{"compound": "Be-substituted rocksalt MgO (1 Be_Mg per 16-f.u. cell)", "system": "(001) film clamped to the lattice of VN, space group Cm, pseudocubic axes a ≤ b", "method": "DFT-LDA", "remark": "not checked against measurements; includes local shifts around the defects", "avg. Mg polar shift ∥ a [Å]": 0.009, "b component of the average Mg polar displacement [Å]": 0.009, "average polar displacement of Mg along c [Å]": 0.020, "ionic polarisation (point-charge model, formal valences) [μC/cm²]": 8.6}
{"compound": "Ba-substituted rocksalt MgO (2 Ba_Mg per 16-f.u. cell)", "system": "one quasi-random cell, stress-free, space group Fmm2, pseudocubic axes a ≤ b ≤ c", "method": "GGA-PBEsol", "remark": "not checked against measurements; the rock-salt cell is partly reconstructed; includes local shifts around the defects", "avg. Mg polar shift ∥ a [Å]": 0.000, "b component of the average Mg polar displacement [Å]": 0.214, "average polar displacement of Mg along c [Å]": 0.214, "ionic polarisation (point-charge model, formal valences) [μC/cm²]": 45.9}
{"compound": "rock-salt MgO with 2 Be for Mg in 16 formula units", "system": "one quasi-random cell, (001) film clamped to the lattice of VN, space group P1, pseudocubic axes a ≤ b", "method": "DFT-LDA", "remark": "not checked against measurements; includes local shifts around the defects", "avg. Mg polar shift ∥ a [Å]": 0.017, "b component of the average Mg polar displacement [Å]": 0.005, "average polar displacement of Mg along c [Å]": 0.032, "ionic polarisation (point-charge model, formal valences) [μC/cm²]": 17.8}
{"compound": "coherent, periodic multilayer of rock-salt-type MgO and BeO with layers parallel to (001)", "system": "7 and 1 cation planes in turn, stress-free, space group P21, pseudocubic axes a ≤ b", "method": "GGA-PBEsol", "remark": "not checked against measurements; functionals give different space groups", "avg. Mg polar shift ∥ a [Å]": 0.000, "b component of the average Mg polar displacement [Å]": 0.038, "average polar displacement of Mg along c [Å]": 0.000, "ionic polarisation (point-charge model, formal valences) [μC/cm²]": 13.2}
{"compound": "Be-substituted rocksalt MgO (1 Be_Mg per 16-f.u. cell)", "system": "(001) film at -2% biaxial strain, space group Cm, pseudocubic axes a ≤ b", "method": "DFT-LDA", "remark": "not checked against measurements; includes local shifts around the defects", "avg. Mg polar shift ∥ a [Å]": 0.010, "b component of the average Mg polar displacement [Å]": 0.010, "average polar displacement of Mg along c [Å]": 0.019, "ionic polarisation (point-charge model, formal valences) [μC/cm²]": 9.0}
{"compound": "rock-salt MgO with 4 Be for Mg in 16 formula units", "system": "one quasi-random cell, (001) film at -1% biaxial strain, space group P1, pseudocubic axes a ≤ b", "method": "GGA-PBEsol", "remark": "not checked against measurements; includes local shifts around the defects", "avg. Mg polar shift ∥ a [Å]": 0.040, "b component of the average Mg polar displacement [Å]": 0.046, "average polar displacement of Mg along c [Å]": 0.079, "ionic polarisation (point-charge model, formal valences) [μC/cm²]": 49.7}
{"compound": "coherent, periodic multilayer of rock-salt-type MgO and BeO with layers parallel to (110)", "system": "2 and 2 cation planes in turn, stress-free, space group P1, pseudocubic axes a ≤ b", "method": "GGA-PBEsol", "remark": "not checked against measurements; the rock-salt cell is probably only metastable", "avg. Mg polar shift ∥ a [Å]": 0.004, "b component of the average Mg polar displacement [Å]": 0.003, "average polar displacement of Mg along c [Å]": 0.120, "ionic polarisation (point-charge model, formal valences) [μC/cm²]": 89.5}
{"compound": "Be-substituted rocksalt MgO (2 Be_Mg per 16-f.u. cell)", "system": "one quasi-random cell, (111) film clamped to the lattice of NbN, space group P1, pseudocubic axes a ≤ b ≤ c", "method": "r²SCAN+rVV10", "remark": "not checked against measurements; includes local shifts around the defects", "avg. Mg polar shift ∥ a [Å]": 0.026, "b component of the average Mg polar displacement [Å]": 0.033, "average polar displacement of Mg along c [Å]": 0.034, "ionic polarisation (point-charge model, formal valences) [μC/cm²]": 22.6}
{"compound": "Ca-substituted rocksalt MgO (8 Ca_Mg per 16-f.u. cell)", "system": "one quasi-random cell, stress-free, space group P1, pseudocubic axes a ≤ b ≤ c", "method": "DFT-LDA", "remark": "not checked against measurements; includes local shifts around the defects", "avg. Mg polar shift ∥ a [Å]": 0.005, "b component of the average Mg polar displacement [Å]": 0.001, "average polar displacement of Mg along c [Å]": 0.001, "ionic polarisation (point-charge model, formal valences) [μC/cm²]": 0.4}
{"compound": "coherent, periodic multilayer of rock-salt-type MgO and BeO with layers parallel to (111)", "system": "4 and 2 cation planes in turn, stress-free, space group P1, pseudocubic axes a ≤ b ≤ c", "method": "r²SCAN+rVV10", "remark": "not checked against measurements; the rock-salt cell is partly reconstructed; functionals give different space groups", "avg. Mg polar shift ∥ a [Å]": 0.005, "b component of the average Mg polar displacement [Å]": 0.092, "average polar displacement of Mg along c [Å]": 0.005, "ionic polarisation (point-charge model, formal valences) [μC/cm²]": 42.9}
{"compound": "Be-substituted rocksalt MgO (1 Be_Mg per 16-f.u. cell)", "system": "(111) film clamped to the lattice of NbN, space group Cm, pseudocubic axes a ≤ b ≤ c", "method": "GGA-PBEsol", "remark": "not checked against measurements; includes local shifts around the defects", "avg. Mg polar shift ∥ a [Å]": 0.019, "b component of the average Mg polar displacement [Å]": 0.024, "average polar displacement of Mg along c [Å]": 0.024, "ionic polarisation (point-charge model, formal valences) [μC/cm²]": 13.9}